2H-aluminum phosphide was studied in MACE-MPA-0+D3(BJ) (machine-learned potential), where its frequency of the lowest Γ-point optical mode (negative values denote imaginary frequencies) equals 103.6 1/cm.